| compound | space group | case | method | remark | result |
|---|---|---|---|---|---|
| As_Ga point defect in suspended monolayer GaSe | - | - | dielectric-dependent range-separated hybrid r²SCAN | - | lowest-energy charge state for a mid-gap Fermi level 0.00 e; largest stable q (signed) 2 e; lowest thermodynamically stable charge state -2 e |
| In replacing Si near the interface of HfO2 on Si(001) | - | 3.0 Å deep in Si, interface 1, top HfO2/Si(001) interface | DFT-HSE06 | one site in one model; this method missed its lab check | defect level (+1/0) above EV of silicon 0.03 eV; defect level (0/-1) above EV of silicon 0.33 eV |
| HfO2 | Pca21 | C_O–Zr_Hf, charge +1, spin 1/2, on the O site with 4 Hf at a mean 2.18 Å, about C1 symmetry, nucleus: O with 3 Hf at 2.04 to 2.15 Å, 2.72 Å from the atom with the most spin | DD-PBE0 on HSE06 geometries | the electron may be partly the host's own | ¹⁷O A_iso -9.98 MHz; uniaxial hyperfine constant b of the oxygen-17 nucleus (A∥ = a + 2b) -5.50 MHz; eQV_zz/h at the ¹⁷O nucleus 1.62 MHz; local spin population from Voronoi analysis 0.036 electrons |
| SiO2 on a Si(110) substrate | - | Si dangling bond (backed by three Si, a centre of the Pb family) near the interface, 0.9 Å into the Si from interface 1, total charge 0, reaction: Si• + H2S → Si-SH + H | HISS | one path at one site in one model; the bonds that change differ from those named; the released atom ends up bonded, not free; the products have a lower arrangement; not checked against measurements | final-state energy relative to the isolated neutral dangling bond and gas-phase H2S 0.62 eV |
| low-density a-InGaZnO4 (ρ = 5.24 g/cm³) | - | O atom (neighbours Zn at 1.99 Å (which has 4 O), Zn at 2.08 Å (4 O), In at 2.10 Å (5 O), In at 2.19 Å (6 O)), sample 6, generated by quenching, no defect introduced, smeared by 1 eV, energy axis anchored to the peak position measured for ZnO | LAK with a full core hole on r²SCAN geometries | such values missed their lab check; a learned potential made the glass | oxygen K-edge XAS onset (0.25 Mb cross-section threshold) 531.96 eV; intensity-weighted mean energy of the O K-edge absorption (528–548 eV) 538.31 eV; oxygen K-edge absorption peak energy (1st of 2 peaks) 534.3 eV; hν at the 2nd of 2 O K-edge absorption maxima 538.9 eV |
| GaP | F-43m | Si_Ga at the P core of the 90° Shockley partial dislocation, Burgers vector 1/6⟨112⟩, line along ⟨110⟩, glide plane (111), core structure: glide set, with the double-period reconstruction, one defect per 15.4 Å of line | DFT-r2SCAN | - | distance between Si and its closest neighboring atom at the core, charge -1 2.18 Å; Löwdin atomic charge of Si at the dislocation core (defect charge state -1) 0.47 e; distance r from the core center, most stable site, charge state -1 2.6 Å; excess Voronoi cell volume in the defect-free core at its preferred segregation site (charge state -1) -0.4 % |
| hydroxylated α-cristobalite SiO2(101) (single silanols, 4.9 OH/nm²) | - | S atom (in FeHS; bonded to H and Fe; accepting an H bond from O) of the adsorbed product of the step O-Fe(C5H5)* + H2S → O-Fe(SH)* + CpH (earlier: FeCp2 binds at O-H and loses Cp as CpH), at a coverage of 0.61/nm² | PBEsol ΔSCF on r²SCAN+rVV10 geometries | not checked against measurements; the product may have lower forms; less sure, as electrons probably drifted into a level that the hole pulls down | ΔEB(S 2p3/2) relative to S bound to 2 H in H2S(g) -2.02 eV |
| bare (10-10) surface of GaN | - | etch step CCl4(g) → CCl3 (on 2 Ga) + Cl (on 1 Ga), where the CCl3 is held only through its Cl, with no bond from its C to the surface (CCl4 breaking its C-Cl bond), 0.99 nm² surface cell | rev-vdW-DF2//r²SCAN+rVV10 | not checked against measurements | adsorption energy of the pre-reaction complex (negative if exothermic) -0.72 eV |